Task: estimate the DFT (PBEsol) result for MgZn5Se2Te4 in P3m1 (+2.4% (0001) biaxial strain).
Answer: hole mass (harmonic mean over directions) 0.272 m_e, energy relative to the unstrained cell 8.797 meV/atom and mean in-plane stress, positive in tension 2.192 GPa

Task: estimate the r2SCAN meta-GGA result for InGaZnO4 in R3m (+4.5% shear strain between [11-20] and [1-100]) (remark: doubtful).
Answer: hole mass (harmonic mean over directions) 1.234 m_e

Task: estimate the MGGAC result for C14H6Br2O2 in P-1 (at p = 8 GPa) (remark: doubtful).
Answer: hole mass (harmonic mean over directions) 3.949 m_e

Task: estimate the HSE06+D3(BJ) result for elemental chlorine (Cl) in C2/m (remark: doubtful).
Answer: hole mass (harmonic mean over directions) 1.399 m_e

Q: What does AM05 give for Cs4BiAsO5 in Cm (remark: doubtful)?
A: The hole mass (harmonic mean over directions) is 3.835 m_e.

Q: What does r²SCAN+D3(BJ) give for C6Al2Cl10N2S4 in P-1 (at p = 6 GPa) (remark: doubtful: the cell isn't fully relaxed)?
A: The hole mass (harmonic mean over directions) is 3.784 m_e.

Q: What does DFT-LDA give for half-Heusler TiPtGe (ε_[110] = -0.75%, uniaxial)?
A: The hole mass (harmonic mean over directions) is 0.677 m_e, the energy relative to the unstrained cell is 0.560 meV/atom and the uniaxial stress, positive in tension is -1.349 GPa.

Q: What does MS-B86bl give for CaZnPH in R-3m?
A: The hole mass (harmonic mean over directions) is 0.338 m_e.